DFT results

crystal & system & theory & remark & NQCC C_Q for ¹⁷O [MHz] \\
\hline
amorphous InGaZnO4 of low density (5.24 g/cm³) & O atom (bonded to 1 In and 2 Ga; 3.42 Å from the defect) at interstitial H (charge -1; as a hydroxyl; nearest metals Zn at 2.6 Å, In at 2.7 Å, In at 2.7 Å, Ga at 3.0 Å and Ga at 3.3 Å) & HSE06 on r2SCAN geometries & such values missed their lab check; a learned potential made the glass; metals trap two of the electrons, and in HSE06 such forms are almost never as stable as charge +1; includes a lasting rearrangement of the glass & 5.16 \\